First-principles data

fcc-Cu(111)/C40-VSi$_{2}$(0001) interface, listed from the bottom up, matched at 3:1 surface cells, strained by up to 1.7%, close-packed rows parallel by PBEsol + Landauer transport (remark: the same calculation in r2SCAN missed its lab check on sharp joins of pure metals; an idealized interface; its magnetic state is unsure) → specific resistance 3.02 fΩ m², mean reflection coefficient for electrons arriving from the bottom Cu layer 80.6 %, averaged electron reflection probability from the overlying VSi$_{2}$ side 50.4 %, Landauer G/A 0.2171 ×10¹⁵ S/m²
the bcc Mo(110) / MnP-type PdSi(010) junction, listed from the bottom up, matched at 15:3 surface cells, strained by up to 2.6%, each crystal's close-packed rows turned from the last one's by 2° by PBEsol + Landauer transport (remark: the same calculation in r2SCAN missed its lab check on sharp joins of pure metals; an idealized interface; may not be converged) → specific resistance 2.43 fΩ m², mean reflection coefficient for electrons arriving from the bottom Mo layer 78.6 %, averaged electron reflection probability from the overlying PdSi side 48.4 %, Landauer G/A 0.2611 ×10¹⁵ S/m²
(31-43) twin interface in hcp Hf by LAK + Landauer transport (remark: the same calculation in r2SCAN missed its lab check; may depend on the cell's size) → specific resistance 3.72 fΩ m², average reflection probability R 65.5 %, Landauer G/A 0.1760 ×10¹⁵ S/m²
Σ51 (551)[1-10] symmetric tilt grain boundary in rock-salt TiN by r2SCAN + Landauer transport (remark: this method missed its lab check on pure metals' clean boundaries; may not be converged) → specific resistance 0.507 fΩ m², average reflection probability R 39.2 %, Landauer G/A 0.7721 ×10¹⁵ S/m²
the CsCl-type RuAl(110) / 7 atomic planes of Ti-terminated rock-salt TiN(111) / CsCl-type RuAl(110) junction, listed from the bottom up, matched at 6:10:6 surface cells, strained by up to 1.6%, each crystal's close-packed rows turned from the last one's by 19° then 19° by PBEsol + Landauer transport (remark: the same calculation in r2SCAN missed its lab check on sharp joins of pure metals; an idealized interface) → specific resistance 3.26 fΩ m², average reflection probability R 81.7 %, Landauer G/A 0.2503 ×10¹⁵ S/m²
Σ21 (541)[-111] symmetric tilt grain boundary in fcc Cu by r2SCAN + Landauer transport (remark: this method missed its lab check) → specific resistance 0.115 fΩ m², average reflection probability R 11.8 %, Landauer G/A 1.026 ×10¹⁵ S/m²
contact between two (110) faces of WSi$_{2}$ in the C11b structure separated by 7.1 fluorine atoms per square nanometre, listed from the bottom up, close-packed rows parallel by r2SCAN + Landauer transport (remark: this method missed its lab check on sharp joins of pure metals; an idealized interface; sensitive to the cell, as the crystal has few channels; a lower structure may exist) → specific resistance 12.6 fΩ m², average reflection probability R 62.4 %, Landauer G/A 0.04955 ×10¹⁵ S/m²
41° (1 -1 3)/(-2 -3 4) asymmetric grain boundary in MnP-type RhSi by LAK + Landauer transport (remark: the same calculation in r2SCAN missed its lab check on pure metals' clean boundaries) → specific resistance 4.56 fΩ m², electron reflection coefficient R (mean), (1 -1 3) side incidence 57.4 %, electron reflection coefficient R (mean), (-2 -3 4) side incidence 62.2 %, Landauer G/A 0.1312 ×10¹⁵ S/m²
NiAl (CsCl prototype) with Ni replaced by Al at the asymmetric Σ27 (1 -4 1)//(-11 -4 5) 35.4° grain boundary, lowest arrangement found, 7.66 antisite atoms per nm² by LAK + Landauer transport (remark: the same calculation in r2SCAN missed its lab check on pure metals' clean boundaries; may depend on the cell's size) → specific resistance 1.31 fΩ m², electron reflection coefficient R (mean), (1 -4 1) side incidence 56.5 %, electron reflection coefficient R (mean), (-11 -4 5) side incidence 57.6 %, Landauer G/A 0.4358 ×10¹⁵ S/m²
Al-enriched APB on (1 0 0) with fault vector 1/2[1 -1 1] in CsCl-type IrAl by PBEsol with spin–orbit coupling + Landauer transport (remark: the same calculation in r2SCAN missed its lab check on pure metals' clean boundaries) → specific resistance 3.49 fΩ m², average reflection probability R 53.0 %, Landauer G/A 0.1519 ×10¹⁵ S/m²
sigma-3 asymmetric tilt grain boundary (55-1)/(117) with tilt axis [1-10] in fcc Rh by PBEsol + Landauer transport (remark: the same calculation in r2SCAN missed its lab check) → specific resistance 0.313 fΩ m², electron reflection coefficient R (mean), (55-1) side incidence 41.2 %, electron reflection coefficient R (mean), (117) side incidence 43.0 %, Landauer G/A 1.346 ×10¹⁵ S/m²
asymmetric 48.2° grain boundary (5 -7 1)/(-1 -1 1) (Σ15) in fluorite PtAl2 by r2SCAN + Landauer transport (remark: this method missed its lab check on pure metals' clean boundaries; a form of nearly equal energy has another resistance) → specific resistance 1.02 fΩ m², electron reflection coefficient R (mean), (5 -7 1) side incidence 47.7 %, electron reflection coefficient R (mean), (-1 -1 1) side incidence 48.8 %, Landauer G/A 0.4739 ×10¹⁵ S/m²
the Ta-terminated rock-salt TaN(111) / Si-terminated fluorite CoSi2(111) junction, listed from the bottom up, matched at 13:9 surface cells, strained by up to 0.3%, each crystal's close-packed rows turned from the last one's by 14° by PBEsol + Landauer transport (remark: the same calculation in r2SCAN missed its lab check on sharp joins of pure metals; an idealized interface) → specific resistance 1.93 fΩ m², average electron reflection probability R from the lower TaN side 78.8 %, averaged electron reflection probability from the overlying CoSi$_{2}$ side 57.9 %, Landauer G/A 0.3551 ×10¹⁵ S/m²
hcp Ru(0001) / 3.1 O atoms per nm² / CsCl-type RuAl(110) junction, listed from the bottom up, matched at 15:8 surface cells, strained by up to 2%, close-packed rows parallel by PBEsol + Landauer transport (remark: the same calculation in r2SCAN missed its lab check on sharp joins of pure metals; an idealized interface) → specific resistance 1.30 fΩ m², mean reflection coefficient for electrons arriving from the bottom Ru layer 69.4 %, averaged electron reflection probability from the overlying RuAl side 62.8 %, Landauer G/A 0.5066 ×10¹⁵ S/m²
fcc Rh(111) / 1 atomic plane of rock-salt TiN(001) / fcc Rh(111) junction, listed from the bottom up, matched at 16:11:16 surface cells, strained by up to 1.6%, each crystal's close-packed rows turned from the last one's by 4° then 4°, the two leads twinned by PBEsol + Landauer transport (remark: the same calculation in r2SCAN missed its lab check on sharp joins of pure metals; an idealized interface) → specific resistance 0.792 fΩ m², average reflection probability R 63.7 %, Landauer G/A 0.8038 ×10¹⁵ S/m²
sigma-3 asymmetric tilt grain boundary (22-1)/(001) with tilt axis [1-10] in fcc Ir by PBEsol with spin–orbit coupling + Landauer transport (remark: the same calculation in r2SCAN missed its lab check) → specific resistance 0.527 fΩ m², electron reflection coefficient R (mean), (22-1) side incidence 49.3 %, electron reflection coefficient R (mean), (001) side incidence 50.7 %, Landauer G/A 0.9496 ×10¹⁵ S/m²
symmetric tilt grain boundary in hcp Ru with tilt axis [1-100] and grain boundary plane (11-28) by r2SCAN + Landauer transport (remark: this method missed its lab check; may not be converged) → specific resistance 0.740 fΩ m², average reflection probability R 56.4 %, Landauer G/A 0.7621 ×10¹⁵ S/m²
(20-21) twin boundary in WC-type WC by r2SCAN + Landauer transport (remark: this method missed its lab check on pure metals' clean boundaries) → specific resistance 10.5 fΩ m², average reflection probability R 74.1 %, Landauer G/A 0.07091 ×10¹⁵ S/m²
Σ29 (520)[001] symmetric tilt grain boundary in fcc Al by LAK + Landauer transport (remark: the same calculation in r2SCAN missed its lab check) → specific resistance 0.376 fΩ m², average reflection probability R 34.5 %, Landauer G/A 0.9172 ×10¹⁵ S/m²
Σ41 (910)[001] symmetric tilt grain boundary in bcc W by LAK + Landauer transport (remark: the same calculation in r2SCAN missed its lab check) → specific resistance 0.629 fΩ m², average reflection probability R 32.9 %, Landauer G/A 0.5233 ×10¹⁵ S/m²
hcp Ru(0001) / Mo-terminated A15 Mo3Al(001) junction, listed from the bottom up, matched at 15:4 surface cells, strained by up to 1.7%, each crystal's close-packed rows turned from the last one's by 14° by PBEsol + Landauer transport (remark: the same calculation in r2SCAN missed its lab check on sharp joins of pure metals; an idealized interface; a lower structure may exist) → specific resistance 1.76 fΩ m², mean reflection coefficient for electrons arriving from the bottom Ru layer 79.9 %, averaged electron reflection probability from the overlying Mo$_{3}$Al side 37.8 %, Landauer G/A 0.3351 ×10¹⁵ S/m²
bcc Mo(110)/Cl (7.1 atoms/nm²)/bcc Mo(110) interface, listed from the bottom up, close-packed rows parallel by LAK + Landauer transport (remark: the same calculation in r2SCAN missed its lab check on sharp joins of pure metals; an idealized interface) → specific resistance 1.31 fΩ m², average reflection probability R 59.4 %, Landauer G/A 0.4538 ×10¹⁵ S/m²
Σ9 (114)[1-10] symmetric tilt grain boundary in rock-salt ZrN by LDA + Landauer transport (remark: the same calculation in r2SCAN missed its lab check on pure metals' clean boundaries; its magnetic state is unsure) → specific resistance 2.47 fΩ m², average reflection probability R 73.0 %, Landauer G/A 0.2954 ×10¹⁵ S/m²
CsCl-type IrAl(110) / C11b WSi2(110) junction, listed from the bottom up, matched at 11:8 surface cells, strained by up to 1.9%, each crystal's close-packed rows turned from the last one's by 13° by r2SCAN + Landauer transport (remark: this method missed its lab check on sharp joins of pure metals; an idealized interface; sensitive to the cell, as the crystal has few channels) → specific resistance 21.8 fΩ m², average electron reflection probability R from the lower IrAl side 88.5 %, averaged electron reflection probability from the overlying WSi$_{2}$ side 71.6 %, Landauer G/A 0.03667 ×10¹⁵ S/m²
the asymmetric 28° grain boundary (-5 5 -6)/(-1 1 -4) in θ-CuAl2 by PBEsol + Landauer transport (remark: the same calculation in r2SCAN missed its lab check on pure metals' clean boundaries; may not be converged) → specific resistance 1.16 fΩ m², electron reflection coefficient R (mean), (-5 5 -6) side incidence 53.3 %, electron reflection coefficient R (mean), (-1 1 -4) side incidence 57.2 %, Landauer G/A 0.4760 ×10¹⁵ S/m²
the Σ11 (332)[1-10] symmetric tilt grain boundary in fcc Ag by PBEsol + Landauer transport (remark: the same calculation in r2SCAN missed its lab check) → specific resistance 0.185 fΩ m², average reflection probability R 13.8 %, Landauer G/A 0.7456 ×10¹⁵ S/m²
the Σ3 (111)[1-10] symmetric tilt grain boundary in bcc Nb by LAK + Landauer transport (remark: the same calculation in r2SCAN missed its lab check; a lower structure of the clean boundary exists) → specific resistance 0.449 fΩ m², average reflection probability R 45.4 %, Landauer G/A 1.011 ×10¹⁵ S/m²
hcp Ru(0001) / Si-terminated fluorite NiSi2(111) junction, listed from the bottom up, matched at 13:7 surface cells, strained by up to 1.7%, each crystal's close-packed rows turned from the last one's by 5° by r2SCAN + Landauer transport (remark: this method missed its lab check on sharp joins of pure metals; an idealized interface) → specific resistance 2.69 fΩ m², mean reflection coefficient for electrons arriving from the bottom Ru layer 84.1 %, averaged electron reflection probability from the overlying NiSi$_{2}$ side 57.9 %, Landauer G/A 0.2644 ×10¹⁵ S/m²
the Σ79 (11 1 6)[11-2] symmetric tilt grain boundary in bcc Ta by r2SCAN + Landauer transport (remark: this method missed its lab check) → specific resistance 0.821 fΩ m², average reflection probability R 58.8 %, Landauer G/A 0.7159 ×10¹⁵ S/m²
the fcc Ir(111) / about 10 Å of melt-quenched TaN / fcc Ir(111) junction, the lowest in energy of 3 small samples, listed from the bottom up, close-packed rows parallel, the two leads aligned by PBEsol + Landauer transport (remark: the same calculation in r2SCAN missed its lab check on sharp joins of pure metals; a learned potential made the glass; the film is partly ordered) → specific resistance 5.73 fΩ m², average reflection probability R 91.7 %, Landauer G/A 0.1599 ×10¹⁵ S/m²
fcc Ir(111) / δ-Ni2Si(010) junction, listed from the bottom up, matched at 11:2 surface cells, strained by up to 2%, each crystal's close-packed rows turned from the last one's by 1° by PBEsol + Landauer transport (remark: the same calculation in r2SCAN missed its lab check on sharp joins of pure metals; an idealized interface) → specific resistance 1.15 fΩ m², mean reflection coefficient for electrons arriving from the bottom Ir layer 75.9 %, averaged electron reflection probability from the overlying Ni$_{2}$Si side 30.3 %, Landauer G/A 0.4629 ×10¹⁵ S/m²
the (11-24)[1-100] symmetric tilt grain boundary in hcp Ti by PBEsol + Landauer transport (remark: the same calculation in r2SCAN missed its lab check; the boundary changed form in its last relaxation) → specific resistance 6.88 fΩ m², average reflection probability R 82.4 %, Landauer G/A 0.1197 ×10¹⁵ S/m²